formula; system; method; result
carbon-doped HfO2 in the polar Pca2_1 phase, C on 3.12% of cation sites; stress-free, one quasi-random Hf31CO64 cell, uniform polarization reversal with the polar and spacer layers swapping roles; r2SCAN+rVV10; "volume per cation site (at the transition state) 35.21 Å³; calculated band gap (at the transition state) 4.69 eV"
tetragonal (P42/nmc) ZrO2 with Ge on 3.12% of the cation sites and uncompensated vacancies on 1.56% of the O sites; stress-free, one quasi-random Zr31GeO63 cell; r2SCAN+rVV10; volume per cation site 33.53 Å³